Calculated properties

Crystal  Symmetry  Theory  Remark  E_f [eV per atom]
monoclinic Al2F3  C2/m, #12  MS2  doubtful: it includes the strain energy of another functional's geometry  -2.4
HfPdAgAl  P-43m  r²SCAN  -  -0.5